Simulation summary

W (space group Pm-3n, No. 223), (110) surface, 15.1 Å thick film / HSE06 hybrid DFT (remark: doubtful: it includes the strain energy of another functional's geometry) / specific surface energy 4.10 J/m2 [measured: W (Im-3m): mean surface energy 2.9 J/m²]